compound  space group  system  theory  remark  result
theta-Al2O3  C2/m  Hf on Al's site next to interstitial H, charge 0, Cs symmetry, local vibrational mode: the 3rd highest of 3  r²SCAN  -  isotope shift of the harmonic wavenumber (D in place of the defect's H) -374.7 cm-1; harmonic H/D wavenumber ratio (D in place of the defect's H) 1.383
3C-carborundum  -  C-H pair (C_Si–H_i), 3C polytype, charge +1, C3v symmetry, local vibrational mode: the highest of 4, mainly a stretch of C-H  r²SCAN  -  isotope shift of the harmonic wavenumber (D in place of the defect's H) -796.7 cm-1; harmonic H/D wavenumber ratio (D in place of the defect's H) 1.367; isotope shift of the harmonic wavenumber (¹³C in place of ¹²C at a C 1.09 Å from the defect's H) -7.4 cm-1
ferroelectric orthorhombic hafnium(IV) oxide  -  C-C pair (C_O–C_O), charge +4, at a 4-fold site of O, C1 symmetry, local vibrational mode: the highest of 4, shared by the defect's C and C  r²SCAN  its lab check passed, but had no case like this  isotope shift of the harmonic wavenumber (¹³C in place of ¹²C at both of the defect's C) -58.5 cm-1
alpha-gallium mononitride  -  Sc-N pair (Sc_Ga–N_i), charge +1, Cs symmetry, local vibrational mode: the highest of 2, mainly a stretch of N-N  r²SCAN  -  isotope shift of the harmonic wavenumber (¹⁵N in place of ¹⁴N at the defect's N) -26.8 cm-1; isotope shift of the harmonic wavenumber (¹⁵N in place of ¹⁴N at an N 1.26 Å from the defect's N) -24.6 cm-1
c-diindium trioxide  -  Si-O pair (Si_In–O_i), charge -1, C1 symmetry, local vibrational mode: the highest of 6 found about its light atoms, mainly a stretch of Si-O  r²SCAN  its lab check passed, but had no case like this; further local modes may be missing  isotope shift of the harmonic wavenumber (³⁰Si in place of ²⁸Si at the defect's Si) -7.1 cm-1; isotope shift of the harmonic wavenumber (¹⁸O in place of ¹⁶O at the defect's O) -36.2 cm-1; isotope shift of the harmonic wavenumber (¹⁸O in place of ¹⁶O at an O 1.66 Å from the defect's Si) -1.4 cm-1
monoclinic gallium sesquioxide  -  C-Ge pair (C_O–Ge_Ga), charge 0, at a 3-fold site of O and a 4-fold site of Ga, C1 symmetry, local vibrational mode: the 2nd highest of 2  r²SCAN  its lab check passed, but had no case like this; may lie within the host's longitudinal optical band  isotope shift of the harmonic wavenumber (¹³C in place of ¹²C at the defect's C) -29.4 cm-1
rutile (titanium(IV) oxide)  -  Mg-H pair (Mg_Ti–H_i), charge -1, C1 symmetry, local vibrational mode: the 2nd highest of 2, a bend or wag of H across its bond to O  r²SCAN  the perfect host has unstable modes in r2SCAN  isotope shift of the harmonic wavenumber (¹⁸O in place of ¹⁶O at an O 0.97 Å from the defect's H) -1.8 cm-1
wurtzite zinc monoxide  P63mc  Si-vacancy pair (Si_Zn–V_Zn), charge 0, C1 symmetry, local vibrational mode: the 3rd highest of 5 found about its light atoms  r²SCAN  its lab check passed, but had no case like this; further local modes may be missing  isotope shift of the harmonic wavenumber (³⁰Si in place of ²⁸Si at the defect's Si) -11.4 cm-1
A-lanthanum sesquioxide  -  Si-H pair (Si_La–H_i), charge 0, Cs symmetry, local vibrational mode: the 7th highest of 7, shared by the defect's H and Si  r²SCAN  its lab check passed, but had no case like this  isotope shift of the harmonic wavenumber (³⁰Si in place of ²⁸Si at the defect's Si) -8.1 cm-1
2H-tungsten(IV) selenide  P63/mmc  Cl-H pair (Cl_Se–H_i), 2H polytype, at the measured lattice, charge 0, Cs symmetry, local vibrational mode: the highest of 3, mainly a stretch of W-H  r²SCAN  -  isotope shift of the harmonic wavenumber (D in place of the defect's H) -689.0 cm-1; harmonic H/D wavenumber ratio (D in place of the defect's H) 1.410
monoclinic zirconium(IV) oxide  P21/c  N-Ti pair (N_O–Ti_Zr), charge +3, at a 3-fold site of O, C1 symmetry, local vibrational mode: the only one  r²SCAN  its lab check passed, but had no case like this  isotope shift of the harmonic wavenumber (¹⁵N in place of ¹⁴N at the defect's N) -17.3 cm-1
zinc blende gallium monoarsenide  -  Se-Si pair (Se_As–Si_As), charge 0, Cs symmetry, local vibrational mode: the highest of 3  r²SCAN  -  isotope shift of the harmonic wavenumber (³⁰Si in place of ²⁸Si at the defect's Si) -10.7 cm-1
zinc blende gallium monophosphide  -  N-H pair (N_P–H_i), charge -1, C2v symmetry, local vibrational mode: the 2nd highest of 6  r²SCAN  the cell may be too small  isotope shift of the harmonic wavenumber (D in place of the defect's H) -327.4 cm-1; harmonic H/D wavenumber ratio (D in place of the defect's H) 1.385; isotope shift of the harmonic wavenumber (¹⁵N in place of ¹⁴N at the defect's N) -1.1 cm-1
zinc blende aluminium arsenide  -  Be-O pair (Be_Al–O_As), charge 0, C3v symmetry, local vibrational mode: the 2nd highest of 7, 2-fold degenerate  r²SCAN  -  isotope shift of the harmonic wavenumber (¹⁸O in place of ¹⁶O at the defect's O) -19.0 cm-1
MgO  Fm-3m  B on Mg's site next to Ti on Mg's site, charge +1, C1 symmetry, local vibrational mode: the 4th highest of 4  r²SCAN  its lab check passed, but had no case like this  isotope shift of the harmonic wavenumber (¹⁰B in place of ¹¹B at the defect's B) 20.7 cm-1
alpha-calcium difluoride  -  F-H pair (F_i–H_i), charge 0, C3v symmetry, local vibrational mode: the 3rd highest of 4  r²SCAN  -  isotope shift of the harmonic wavenumber (D in place of the defect's H) -5.8 cm-1; harmonic H/D wavenumber ratio (D in place of the defect's H) 1.011